Calculations on a Si vacancy with added H near the interface of SiO2 on Si0.75Ge0.25(001) strained to Si (0.9 Å into the Si0.75Ge0.25 from interface 1) with HSE06 (remark: one site in one model; the passivant doesn't stay bonded at the defect; the defect moves or rebonds away from this site; includes a wider rearrangement of the stack; this method missed its lab check) yield a transition level above valence band of Si0.75Ge0.25 (0/-1) of 0.64 eV. With r2SCAN, we obtain for a Si vacancy near the pseudomorphic Si/Si0.75Ge0.25(001) interface (7.6 angstroms inside the Si0.75Ge0.25 from interface 1, at a site with 1 Ge and 3 Si bonds) (remark: one site in one model; a broken-symmetry spin state; the same calculation in HSE06 missed its lab check) a transition level above valence band of Si0.75Ge0.25 (0/-1) of 0.34 eV. Calculations on V_Si near the interface of HfO2-capped SiO2 on Si0.75Ge0.25(001) strained to Si (Si0.75Ge0.25 side of interface 4 (lower (001) face, against SiO2), 3.1 Å deep, coordinated by 2 Ge + 2 Si) with TASK (remark: one site in one model; a nearby site is lower; a lower state of another sort isn't counted; not converged with the cell's size; the same calculation in HSE06 missed its lab check) yield a transition level above valence band of Si0.75Ge0.25 (0/-1) of 0.14 eV.